First-principles data

Formula & Space group & Theory & Remark & Volume per atom [A^3/atom] \\
\hline
CaMg$_5$Cu$_2$ & Immm, orthorhombic & DFT-LDA & - & 20 \\
TlCdSbBr$_6$ & P312, trigonal & MACE-MPA-0+D3(BJ) (machine-learned potential) & - & 37 \\
WCr$_2$ & I4/mmm, tetragonal & DFT (PBEsol) & - & 13 \\
Ag$_8$Ga & I4/mmm, tetragonal & r2SCAN meta-GGA & - & 17 \\
Y$_2$Pt$_{10}$Al$_3$Ga & Amm2, orthorhombic & r2SCAN meta-GGA & - & 16 \\
CdSiPAs & Cc, monoclinic & r2SCAN meta-GGA & - & 23 \\
Zn3Cd3Sn5GeAs12 & P1 & DFT (PBEsol) & - & 26 \\
MgCuP & P63mc & DFT (PBEsol) & - & 15 \\
CdHg$_5$Te$_6$ & P31m, trigonal & HSEsol & - & 34 \\
HfZrTa$_2$W$_4$C$_8$ & P-1, triclinic & r2SCAN meta-GGA & - & 11 \\
RuBiPb & Fdd2, orthorhombic & DFT (PBEsol) & - & 24 \\
BaAs$_2$Te$_2$Se$_6$ & P-1, triclinic & r2SCAN meta-GGA & - & 32 \\
Na$_4$TlI$_5$ & Immm, orthorhombic & r2SCAN meta-GGA & - & 36 \\
HfTa2MoC3 & R3m & r2SCAN meta-GGA & - & 12 \\
Li$_6$Zn$_5$Sn & Immm, orthorhombic & AM05 & doubtful: it relaxed to a cell whose proportions differ from the given one's by over 8% & 14 \\
ordered LaSe$_{0.25}$S$_{0.75}$ & Pm-3m, cubic & DFT (PBEsol) & - & 25 \\
Pd$_4$Cd$_2$Ag$_3$ & Immm, orthorhombic & MACE-MPA-0 (machine-learned potential) & - & 17 \\
WTa2Ru5 & Fmm2 & PET-OMat-S (machine-learned potential) & - & 15 \\
Cs$_2$KHSe$_2$O$_8$ & C2/m, monoclinic & r2SCAN meta-GGA & - & 18 \\
MgBeHg$_6$S$_8$ & F-43m, cubic & DFT (PBEsol) & - & 23 \\
In$_3$GaAl$_4$Sb$_7$As & Pm, monoclinic & HSE06 hybrid DFT & - & 30 \\
SrLaCu$_2$Sb$_2$ & P-3m1, trigonal & DFT (PBEsol) & - & 25 \\
Ga$_2$In$_2$B$_2$AsSb$_5$ & Pmm2, orthorhombic & DFT (PBEsol) & - & 25 \\
LaNiAu$_2$ & Cmcm, orthorhombic & r2SCAN meta-GGA & - & 20 \\
Ni3AuSb8 & R-3 & PET-OMat-S (machine-learned potential) & - & 22 \\
Mg$_4$Cd$_4$S$_4$TeSe$_3$ & I4/mmm, tetragonal & r2SCAN+D3(BJ) & - & 21 \\
Nb5V3Pd & Imm2 & DFT (PBEsol) & - & 16 \\
PtAuMg$_2$ & R-3m, rhombohedral & DFT (PBEsol) & - & 17 \\
Ti$_8$Al$_2$CN$_3$O$_2$ & Cm, monoclinic & MACE-MPA-0 (machine-learned potential) & - & 11 \\
Ag$_4$Cd$_2$SnPbTe$_8$ & Amm2, orthorhombic & r2SCAN meta-GGA & - & 34 \\
BaCuZn$_2$ & R-3m, rhombohedral & WC & - & 23 \\
InSb$_3$S$_6$ & P2$_1$/m, monoclinic & rVV10 & - & 26 \\